First-principles data

- bare zinc-blende ZnS(110), surface Zn atom (bonded to 3 S, and to N of the adsorbate; 0.2 Å below the adsorbate-free surface's top heavy atom) beside intact adsorbed aniline, coverage 0.82 per nm²: PBEsol ΔSCF on r2SCAN+rVV10 geometries (remark: its lab check passed, but had no case like this; its calibration, in a metal, may not carry over) Zn 2p3/2 binding energy (referenced to the vacuum level of the adsorbate-free surface, calibrated to one measured line) 1027.03 eV
- amorphous In-Ga-Zn oxide (In:Ga:Zn = 1:4:1), O atom (neighbours Ga at 1.87 Å (which has 4 O), Ga at 1.92 Å (4 O), In at 2.19 Å (5 O); 2.87 Å from the defect) at an O vacancy (charge +1; the missing O was bonded to 3 Ga; nearest metals Ga at 1.8 Å, Ga at 2.1 Å, Ga at 3.0 Å, Zn at 3.1 Å and Ga at 3.5 Å): LAK on r2SCAN geometries (remark: not checked against measurements; a learned potential made the glass; this form is never the stable one in HSE06) ¹⁷O Fermi contact term -64.3 MHz, oxygen-17 principal hyperfine parameter A of smallest magnitude -57.2 MHz, intermediate-magnitude principal value of the ¹⁷O hyperfine tensor -57.4 MHz, oxygen-17 principal hyperfine parameter A of largest magnitude -78.3 MHz
- amorphous ternary oxide containing gallium and zinc in a mole ratio of 1 to 5, O atom (bonded to 1 Ga and 3 Zn; 2.80 Å from the defect) at an O vacancy with one H 2.4 Å away (charge -1; as H on metal; the missing O was bonded to 4 Zn; the metals nearest to the vacant site are Zn at 1.6 Å, Zn at 1.6 Å, Zn at 1.8 Å, Zn at 2.3 Å and Zn at 3.2 Å): DFT-r2SCAN (remark: such values missed their lab check; a learned potential made the glass; the structure isn't a minimum in HSE06; it may ionize in a larger cell; metals trap two of the electrons, and in HSE06 such forms are almost never as stable as charge +1; the sign means little, as η is near 1) ¹⁷O QCC (C_Q) -2.74 MHz, EFG tensor asymmetry 0.94
- aluminum arsenide in F4̄3m, cubic, Si substituting for Al at the As core of a 90° Shockley partial, Burgers vector 1/6⟨112⟩, line along ⟨110⟩, glide plane (111), core structure: glide set, with the double-period reconstruction, one defect per 16.1 Å of line: DFT-r2SCAN (remark: this method missed its lab check in Si; only the best place tried, as it's hardly bound or is repelled; includes the potential of a charged line, which depends on the cell) dislocation binding energy of the defect with charge +1, positive if attractive 0.02 eV
- (010) surface of fluorinated β-Ga₂O₃, 11.6 F atoms/nm², ligand transfer F* + SiCl2(CH3)2 → Cl* + SiFCl(CH3)2, which hands Cl to a top Ga atom (originally bonded to 3 F and 2 O), lateral cell area of 1.37 nm²: rev-vdW-DF2//r2SCAN+rVV10 (remark: not checked against measurements; the ligand ends on another atom; the surface is metastable, as it has a lower form) energy of the separated products relative to the most strongly bound state found 0.82 eV
- step in which adsorbed CHC(O)O and adsorbed O react to give adsorbed CC(O)O and adsorbed OH on Ir(100): r2SCAN+rVV10//rev-vdW-DF2 (remark: not checked against measurements) surface reaction energy ΔE, each adsorbate in its own cell 0.21 eV
- β-Si₃N₄(0001) (6.0 NH₂/nm², 6.0 NH/nm²), C atom (in a molecule with no bond to the surface; bonded to 3 H and C) of intact adsorbed EtCOOH, θ = 0.67 nm⁻²: r2SCAN on r2SCAN+rVV10 geometries ground-state Bader charge of C 0.03 e, Bader charge on core-ionised C, counting the hole's positive charge -1.10 e, increase in the adsorbate's Bader electron population with the core hole (an overestimate of the charge transfer) 0.07
- the second transition state in the aqueous cleavage of the Al-N bond of AlF2(H2O)-NHAl(OH)2(H2O) (a cluster model of AlN) by HF with H3O⁺, 3 further explicit waters, etchant at 1 mol/L, its parts already together, a path on which the metal first binds the new group; at this point: Al-N breaks: B3LYP-D4/C-PCM r(Al–N_leaving) 3.315 Å, unsigned wavenumber of the imaginary mode 60 cm-1